When Ba2OSe (P4/nmm) is calculated with the study of doping limits (r²SCAN, against HSE06's band edges), the E_pin(p-type) − E_VBM is 0.43 eV and the EC − EF at the n-type doping limit is -0.57 eV.

We ran the study of doping limits (r²SCAN+rVV10, against HSE06's band edges) on rock-salt MgSe (Fm-3m) and found that its E_pin(p-type) − E_VBM is -0.27 eV and its EC − EF at the n-type doping limit is -0.35 eV.

We ran the study of doping limits (r²SCAN, against HSE06's band edges) on Mg2Na3O6Sb (C2/m) and found that its E_pin(p-type) − E_VBM is 0.68 eV and its EC − EF at the n-type doping limit is 0.79 eV.

We ran the study of doping limits (r²SCAN, against HSE06's band edges) on cadmium dichloride (Pnnm) and found that its E_pin(p-type) − E_VBM is 1.99 eV and its EC − EF at the n-type doping limit is -0.20 eV.

When MgSb2O4 (P42/mbc) is calculated with the study of doping limits (r²SCAN, against HSE06's band edges), the E_pin(p-type) − E_VBM is 1.02 eV and the EC − EF at the n-type doping limit is 0.09 eV.

We ran the study of doping limits (r²SCAN+rVV10, against HSE06's band edges) on cesium tetrabromopalladate (P4/mmm) and found that its E_pin(p-type) − E_VBM is 1.22 eV, its EC − EF at the n-type doping limit is 0.54 eV and its lower of the n-type and p-type doping limits is 0.54 eV.

When LaMg3P3 (Pnma) is calculated with the study of doping limits (r²SCAN+rVV10, against HSE06's band edges), the E_pin(p-type) − E_VBM is 0.06 eV and the EC − EF at the n-type doping limit is -0.72 eV.

We ran the study of doping limits (r²SCAN, against HSE06's band edges) on K2O3Zn2 (P2_1/c) and found that its E_pin(p-type) − E_VBM is 0.23 eV and its EC − EF at the n-type doping limit is -0.32 eV.

When Na3TlI4 (I4/mmm) is calculated with the study of doping limits (r²SCAN+rVV10, against HSE06's band edges), the E_pin(p-type) − E_VBM is -1.30 eV and the EC − EF at the n-type doping limit is 1.60 eV.

We ran the study of doping limits (r²SCAN+rVV10, against HSE06's band edges) on AlAs3Ga3Sb (P6_3mc) and found that its E_pin(p-type) − E_VBM is -0.88 eV and its EC − EF at the n-type doping limit is -0.03 eV.

When CuLiSe (P4/nmm) is calculated with the study of doping limits (r²SCAN, against HSE06's band edges), the E_pin(p-type) − E_VBM is -0.74 eV and the EC − EF at the n-type doping limit is 1.40 eV.

We ran the study of doping limits (r²SCAN+rVV10, against HSE06's band edges) on CuRbTe (P6_3/mmc) and found that its E_pin(p-type) − E_VBM is -1.12 eV and its EC − EF at the n-type doping limit is 1.10 eV.